DFT results

PET-MAD-S 1.6 (machine-learned potential) gives CdCu₂GeSTe₃ in Cm a G_VRH of 21.63 GPa, a polycrystalline Young's modulus (Hill) of 57.26 GPa, a Poisson's ratio (Voigt–Reuss–Hill average) of 0.324, an isotropic aggregate V_P of 3.797 km s⁻¹, a shear sound speed (polycrystalline) of 1.938 km s⁻¹ and a Debye temperature (elastic) of 217.7 K.

MACE-MPA-0 (machine-learned potential) predicts that Cd₄HgTe₅ in I-4m2 has a G_VRH of 12.30 GPa, a polycrystalline Young's modulus (Hill) of 32.90 GPa, an elastic tensor component C11 of 54.59 GPa, an elastic tensor component C12 of 17.74 GPa, an elastic tensor component C13 of 29.08 GPa and an elastic tensor component C33 of 42.73 GPa.

PET-OMAD-S (machine-learned potential) gives AsPSb₂Zn₂ in Cc a G_VRH of 21.69 GPa, a polycrystalline Young's modulus (Hill) of 57.75 GPa, a highest Γ-point phonon frequency of the simulation cell of 337.8 cm^-1, an excess enthalpy over a mechanical mixture of Cmc21 Zn₂PSb₃ and Cmc21 Zn₂PAs₃ of -2.812 meV atom⁻¹, a Poisson's ratio (Voigt–Reuss–Hill average) of 0.332 and an isotropic aggregate V_P of 4.016 km s⁻¹.

PET-OMAD-S (machine-learned potential) gives NaPRb₂ in P6₃/mmc a G_VRH of 8.86 GPa, a polycrystalline Young's modulus (Hill) of 22.26 GPa, an elastic tensor component C11 of 31.63 GPa, an elastic tensor component C12 of 12.51 GPa, an elastic tensor component C13 of 9.85 GPa and an elastic tensor component C33 of 17.16 GPa.

DFT-HSE06 gives As₃Ge₂Mg₂P in C2 a G_VRH of 31.34 GPa, a polycrystalline Young's modulus (Hill) of 80.74 GPa, a Poisson's ratio (Voigt–Reuss–Hill average) of 0.288, an isotropic aggregate V_P of 5.193 km s⁻¹, a shear sound speed (polycrystalline) of 2.833 km s⁻¹ and a Debye temperature (elastic) of 326.6 K.

rigid-ion Morse (force field) gives O₄SiSr₂ in Fddd a G_VRH of 26.70 GPa, a polycrystalline Young's modulus (Hill) of 71.12 GPa, a Poisson's ratio (Voigt–Reuss–Hill average) of 0.332, an isotropic aggregate V_P of 5.113 km s⁻¹, a shear sound speed (polycrystalline) of 2.565 km s⁻¹ and a Debye temperature (elastic) of 342.6 K.

PET-OMat-S (machine-learned potential) predicts that Mg5In4Al in P4/mmm has a G_VRH of 11.02 GPa, a polycrystalline Young's modulus (Hill) of 30.27 GPa, an elastic tensor component C11 of 57.64 GPa, an elastic tensor component C12 of 30.16 GPa, an elastic tensor component C13 of 29.78 GPa and an elastic tensor component C33 of 61.90 GPa.

SevenNet-0 (machine-learned potential) gives Ag₃Ga₂LaO₆ in C2/m a G_VRH of 33.31 GPa, a polycrystalline Young's modulus (Hill) of 90.89 GPa, a highest Γ-point phonon frequency of the simulation cell of 595.0 cm^-1, a Poisson's ratio (Voigt–Reuss–Hill average) of 0.364, an isotropic aggregate V_P of 4.855 km s⁻¹ and a shear sound speed (polycrystalline) of 2.243 km s⁻¹.

DFT-PBEsol gives GaInO₆Sc₂ in R-3 a G_VRH of 66.94 GPa, a polycrystalline Young's modulus (Hill) of 174.2 GPa, an elastic tensor component C11 of 286.9 GPa, an elastic tensor component C12 of 132.6 GPa, an elastic tensor component C13 of 77.89 GPa and an elastic tensor component C33 of 201.6 GPa.

DFT-r2SCAN gives H₄Ra₄STe in Cmmm a G_VRH of 13.87 GPa, a polycrystalline Young's modulus (Hill) of 36.38 GPa, an excess enthalpy over a mechanical mixture of I4/mmm Ra₂TeH₂ and I4/mmm Ra₂SH₂ of 24.68 meV atom⁻¹, a Poisson's ratio (Voigt–Reuss–Hill average) of 0.312, an isotropic aggregate V_P of 2.810 km s⁻¹ and a shear sound speed (polycrystalline) of 1.470 km s⁻¹.

MACE-MPA-0+D3(BJ) (machine-learned potential) predicts that half-Heusler GeNiZr has a G_VRH of 76.62 GPa, a polycrystalline Young's modulus (Hill) of 198.7 GPa, an elastic tensor component C11 of 257.6 GPa, an elastic tensor component C12 of 115.5 GPa, an elastic tensor component C44 of 80.58 GPa and a Poisson's ratio (Voigt–Reuss–Hill average) of 0.297.

DFT-PBEsol predicts that AsCuNaRb in P2₁/m has a G_VRH of 7.69 GPa, a polycrystalline Young's modulus (Hill) of 18.98 GPa, a Poisson's ratio (Voigt–Reuss–Hill average) of 0.235, an isotropic aggregate V_P of 2.396 km s⁻¹, a shear sound speed (polycrystalline) of 1.411 km s⁻¹ and a Debye temperature (elastic) of 156.0 K.

DFT-PBEsol gives In₂PSb in P-4m2 a G_VRH of 24.02 GPa, a polycrystalline Young's modulus (Hill) of 62.50 GPa, an excess enthalpy over a mechanical mixture of F-43m InP and F-43m InSb of 49.19 meV atom⁻¹, a Poisson's ratio (Voigt–Reuss–Hill average) of 0.301, an isotropic aggregate V_P of 3.979 km s⁻¹ and a shear sound speed (polycrystalline) of 2.124 km s⁻¹.

PET-OMat-S (machine-learned potential) predicts that Ga₇InSb₈ in Fmm2 has a G_VRH of 26.05 GPa, a polycrystalline Young's modulus (Hill) of 64.52 GPa, a Poisson's ratio (Voigt–Reuss–Hill average) of 0.238 and a Vickers hardness predicted by an empirical model of 3.934 GPa.

DFT-PBEsol predicts that Cu₂HfSe₄Tl₂ in C2/m has a G_VRH of 21.59 GPa, a polycrystalline Young's modulus (Hill) of 56.03 GPa, a Poisson's ratio (Voigt–Reuss–Hill average) of 0.297, an isotropic aggregate V_P of 2.969 km s⁻¹, a shear sound speed (polycrystalline) of 1.595 km s⁻¹ and a Debye temperature (elastic) of 188.1 K.

PET-OMat-S (machine-learned potential) gives Ga6Al4P8SbAs in Pm a G_VRH of 43.40 GPa, a polycrystalline Young's modulus (Hill) of 108.1 GPa, a highest Γ-point phonon frequency of the simulation cell of 444.4 cm^-1, an excess enthalpy over a mechanical mixture of R3m Ga₃Al₂P₄As and R3m Ga₃Al₂P₄Sb of 1.492 meV atom⁻¹, a Poisson's ratio (Voigt–Reuss–Hill average) of 0.245 and a Vickers hardness predicted by an empirical model of 6.553 GPa.

PET-MAD-S 1.6 (machine-learned potential) gives GeIn₂La₃ in P-3m1 a G_VRH of 12.43 GPa, a polycrystalline Young's modulus (Hill) of 34.66 GPa, an elastic tensor component C11 of 80.08 GPa, an elastic tensor component C12 of 57.08 GPa, an elastic tensor component C13 of 31.12 GPa and an elastic tensor component C33 of 94.13 GPa.

r²SCAN+D3(BJ) predicts that InSe in Cm has a G_VRH of 15.16 GPa, a polycrystalline Young's modulus (Hill) of 38.16 GPa and a Poisson's ratio (Voigt–Reuss–Hill average) of 0.259.

MACE-MPA-0 (machine-learned potential) predicts that NiAs-type MgTe in P63/mmc has a G_VRH of 22.31 GPa, a polycrystalline Young's modulus (Hill) of 58.01 GPa, an elastic tensor component C11 of 78.25 GPa, an elastic tensor component C12 of 34.84 GPa, an elastic tensor component C13 of 27.76 GPa and an elastic tensor component C33 of 100.0 GPa.

PET-OMat-S (machine-learned potential) gives BiNi₂P₂Sb in P2₁ a G_VRH of 41.87 GPa, a polycrystalline Young's modulus (Hill) of 110.7 GPa, a highest Γ-point phonon frequency of the simulation cell of 305.0 cm^-1, a Poisson's ratio (Voigt–Reuss–Hill average) of 0.323, an isotropic aggregate V_P of 4.455 km s⁻¹ and a shear sound speed (polycrystalline) of 2.280 km s⁻¹.

BEEF-vdW gives Fe₅RuSi₃Ti₃ in Imm2 a G_VRH of 142.4 GPa, a polycrystalline Young's modulus (Hill) of 353.9 GPa, a Poisson's ratio (Voigt–Reuss–Hill average) of 0.242, an isotropic aggregate V_P of 7.697 km s⁻¹, a shear sound speed (polycrystalline) of 4.488 km s⁻¹ and a Debye temperature (elastic) of 649.1 K.

PET-OMAD-S (machine-learned potential) predicts that Pd8In in I4/mmm has a G_VRH of 46.21 GPa, a polycrystalline Young's modulus (Hill) of 127.8 GPa, an elastic tensor component C11 of 267.7 GPa, an elastic tensor component C12 of 114.7 GPa, an elastic tensor component C13 of 164.6 GPa and an elastic tensor component C33 of 213.2 GPa.

PET-OMAD-S (machine-learned potential) predicts that PtScZn in P-62m has a G_VRH of 32.45 GPa, a polycrystalline Young's modulus (Hill) of 89.52 GPa, an elastic tensor component C11 of 175.4 GPa, an elastic tensor component C12 of 110.9 GPa, an elastic tensor component C13 of 109.1 GPa and an elastic tensor component C33 of 126.9 GPa.

SevenNet-0 (machine-learned potential) gives C₂FeV₅ in Pmn2₁ a G_VRH of 56.87 GPa, a polycrystalline Young's modulus (Hill) of 157.8 GPa, a highest Γ-point phonon frequency of the simulation cell of 575.2 cm^-1, an excess enthalpy over a mechanical mixture of Pnma V₃C and Pnma Fe₃C of -29.04 meV atom⁻¹, a Poisson's ratio (Voigt–Reuss–Hill average) of 0.387 and an isotropic aggregate V_P of 6.893 km s⁻¹.